Simulation summary

According to DFT (PBEsol), Mo2Co3Pd3 (Pmmm) has a net magnetization of 0.1 Bohr magnetons per atom. At the DFT-LDA level, ordered FeSe<sub>0.5</sub>Te<sub>0.5</sub> (No. 99) (ε<sub>biax</sub> = -2.4% in the (001) plane) shows a net magnetization of 0.9 Bohr magnetons per atom. According to PBE+U, Bi4CrCo3O12 (R3) has a net magnetization of 0.1 Bohr magnetons per atom. According to DFT (PBE), IrCaBaO<sub>4</sub> (No. 107) (keeping the BaSrIrO<sub>4</sub> lattice) has a net magnetization of 0.1 Bohr magnetons per atom. According to DFT (PBEsol), CeLaO<sub>3</sub> (No. 156) has a net magnetization of 0.2 Bohr magnetons per atom. According to DFT-LDA, Bi<sub>2</sub>NiFe (No. 65) has a net magnetization of 0.6 Bohr magnetons per atom. At the r2SCAN meta-GGA level, VHfSe<sub>4</sub> (No. 7) shows a net magnetization of 0.2 Bohr magnetons per atom. At the DFT (PBEsol) level, NiCoFeMn (No. 25) (ε<sub>biax</sub> = +0.8% in the (001) plane) shows a net magnetization of 0.9 Bohr magnetons per atom. As measured, unstrained NiCoFeMn (fcc, Fm-3m) has a saturation moment per atom of 0.19 μB (as-cast, not at 0 K). At the vdW-DF-C09 level, Co3Au (Pm-3m) shows a net magnetization of 1.3 Bohr magnetons per atom. According to DFT (PBE), Heusler MnCo<sub>2</sub>Sb has a net magnetization of 1.5 Bohr magnetons per atom. According to HSE03, Mn<sub>2</sub>MgS<sub>4</sub> (No. 227) (remark: doubtful: the run may have ended in a false, metastable or unconverged electronic or spin state) has a net magnetization of 0.6 Bohr magnetons per atom. At the DFT (PBEsol) level, FeMn (No. 129) shows a net magnetization of 1.5 Bohr magnetons per atom. According to HSE06 hybrid DFT, TiRuO4 (P21/c) (+3% biaxial strain in the (010) plane) has a net magnetization of 0.3 Bohr magnetons per atom. According to PBE+U, CrCu<sub>3</sub>F<sub>7</sub> (No. 15) has a net magnetization of 0.0 Bohr magnetons per atom. At the DFT (PBEsol) level, PtCo<sub>3</sub>Fe<sub>4</sub> (No. 65) shows a net magnetization of 2.1 Bohr magnetons per atom. At the PBE+U level, Gd2Al3Ge4 (Cmce) shows a net magnetization of 0.0 Bohr magnetons per atom.